Computed values

Within r²SCAN, the (1 2 1) facet of Ga4Au4Ca3 in No. 71 (remark: on (121), O next to Ca, H to Au) is found to have a DFT-r2SCAN reaction barrier for H2O dissociation from the adsorbed molecular precursor of 0.39 eV and a r2SCAN saddle-point energy for H2O dissociation of -0.523 eV.
Within r²SCAN, the (0001) facet of Cu6Pd12Sb in No. 148 (remark: on (0001), O next to Cu and Pd, H to Pd) is found to have a DFT-r2SCAN reaction barrier for H2O dissociation from the adsorbed molecular precursor of 0.97 eV, an Ea(H2O(g) dissociative adsorption, r2SCAN) of 0.54 eV, an adsorption energy ΔE_ads of H2O dissociated into neighboring fragments, calculated with r2SCAN of -0.36 eV and a r2SCAN saddle-point energy for H2O dissociation of 0.54 eV.
The (11-22) facet of Hf5Si3N in No. 193 was studied in r²SCAN (remark: on (11−22), O next to Hf, H to Hf and N), where its DFT-r2SCAN reaction barrier for H2O dissociation from the adsorbed molecular precursor equals 0.18 eV and its r2SCAN saddle-point energy for H2O dissociation equals -0.873 eV.
Within r²SCAN, the (110) surface of RuB2 in Pmmn (remark: on (110), O next to B, H to Ru) is found to have a DFT-r2SCAN reaction barrier for H2O dissociation from the adsorbed molecular precursor of 0.36 eV, an adsorption energy ΔE_ads of H2O dissociated into neighboring fragments, calculated with r2SCAN of -1.30 eV and a r2SCAN saddle-point energy for H2O dissociation of -0.19 eV.
Within r²SCAN, the (112) surface of YCoIn5 in P4/mmm (remark: on (112), O next to Y, H to In and Y) is found to have a DFT-r2SCAN reaction barrier for H2O dissociation from the adsorbed molecular precursor of 0.82 eV, an adsorption energy ΔE_ads of H2O dissociated into neighboring fragments, calculated with r2SCAN of -1.04 eV and a r2SCAN saddle-point energy for H2O dissociation of -0.064 eV.
Within r²SCAN, the (0 0 1) facet of IrMnZr in No. 74 (remark: on the Zr side of (001), O next to Zr, H to Ir and Zr) is found to have a DFT-r2SCAN reaction barrier for H2O dissociation from the adsorbed molecular precursor of 0.20 eV, a r2SCAN saddle-point energy for H2O dissociation of -0.94 eV and an adsorption energy ΔE_ads of H2O dissociated into neighboring fragments, calculated with r2SCAN of -2.32 eV.
Within r²SCAN, the (001) surface of ZrMoN in P4/nmm (remark: on (001), O next to Zr, H to N and Zr) is found to have a DFT-r2SCAN reaction barrier for H2O dissociation from the adsorbed molecular precursor of 0.25 eV and a r2SCAN saddle-point energy for H2O dissociation of -0.41 eV.
Within r²SCAN, the (1 0 0) facet of In3S4 in No. 217 (remark: on (100), O next to In, H to S) is found to have a DFT-r2SCAN reaction barrier for H2O dissociation from the adsorbed molecular precursor of 0.88 eV, an Ea(H2O(g) dissociative adsorption, r2SCAN) of 0.34 eV, an adsorption energy ΔE_ads of H2O dissociated into neighboring fragments, calculated with r2SCAN of 0.28 eV and a r2SCAN saddle-point energy for H2O dissociation of 0.341 eV.
Within r²SCAN, the (0 0 1) facet of Ga9Co2Er3 in No. 71 (remark: on (001), O next to Er, H to Er and Ga) is found to have a DFT-r2SCAN reaction barrier for H2O dissociation from the adsorbed molecular precursor of 0.45 eV, an adsorption energy ΔE_ads of H2O dissociated into neighboring fragments, calculated with r2SCAN of -1.64 eV and a r2SCAN saddle-point energy for H2O dissociation of -0.528 eV.
The (2 0 -1) facet of In5Se in No. 12 was studied in r²SCAN (remark: on the In2Se side of (20−1), next to In), where its DFT-r2SCAN reaction barrier for H2O dissociation from the adsorbed molecular precursor equals 1.23 eV, its Ea(H2O(g) dissociative adsorption, r2SCAN) equals 0.89 eV, its adsorption energy ΔE_ads of H2O dissociated into neighboring fragments, calculated with r2SCAN equals 0.03 eV and its r2SCAN saddle-point energy for H2O dissociation equals 0.891 eV.
Within r²SCAN, the (1 1 -2) facet of Sn3Rh7 in No. 12 (remark: on (11−2), next to Rh) is found to have a DFT-r2SCAN reaction barrier for H2O dissociation from the adsorbed molecular precursor of 0.95 eV, an Ea(H2O(g) dissociative adsorption, r2SCAN) of 0.48 eV and a r2SCAN saddle-point energy for H2O dissociation of 0.484 eV.
The (1 1 4) facet of Ga5Mn2Hf in No. 139 was studied in r²SCAN (remark: on (114), O next to Hf, H to Ga and Hf), where its DFT-r2SCAN reaction barrier for H2O dissociation from the adsorbed molecular precursor equals 0.84 eV, its Ea(H2O(g) dissociative adsorption, r2SCAN) equals 0.07 eV, its adsorption energy ΔE_ads of H2O dissociated into neighboring fragments, calculated with r2SCAN equals -0.95 eV and its r2SCAN saddle-point energy for H2O dissociation equals 0.072 eV.
Within r²SCAN, the (11-21) surface of TiCoGa in P-62m (remark: on the CoGa side of (11−21), O next to Ti, H to Co and Ti) is found to have a DFT-r2SCAN reaction barrier for H2O dissociation from the adsorbed molecular precursor of 0.54 eV, an adsorption energy ΔE_ads of H2O dissociated into neighboring fragments, calculated with r2SCAN of -1.93 eV and a r2SCAN saddle-point energy for H2O dissociation of -0.477 eV.
The (110) surface of Hf2Ni2Pd in I4/mmm was studied in r²SCAN (remark: on (110), O next to Hf, H to Hf and Pd), where its DFT-r2SCAN reaction barrier for H2O dissociation from the adsorbed molecular precursor equals 0.22 eV and its r2SCAN saddle-point energy for H2O dissociation equals -0.868 eV.
Within r²SCAN, the (1 0 0) facet of TaTi7N8 in No. 225 (remark: on the Ti3TaN4 side of (100), O next to Ta, H to N and Ta) is found to have a DFT-r2SCAN reaction barrier for H2O dissociation from the adsorbed molecular precursor of 0.34 eV and a r2SCAN saddle-point energy for H2O dissociation of -0.357 eV.
Within r²SCAN, the (011) surface of Y2Cu2Zn in Immm (remark: on (011), O next to Y, H to Cu and Y) is found to have a DFT-r2SCAN reaction barrier for H2O dissociation from the adsorbed molecular precursor of 0.18 eV, a r2SCAN saddle-point energy for H2O dissociation of -0.77 eV and an adsorption energy ΔE_ads of H2O dissociated into neighboring fragments, calculated with r2SCAN of -2.73 eV.
Within r²SCAN, the (01-15) facet of Nb2TiC2 in No. 166 (remark: on (01−15), next to Nb) is found to have a DFT-r2SCAN reaction barrier for H2O dissociation from the adsorbed molecular precursor of 0.13 eV, a r2SCAN saddle-point energy for H2O dissociation of -0.665 eV and an adsorption energy ΔE_ads of H2O dissociated into neighboring fragments, calculated with r2SCAN of -2.60 eV.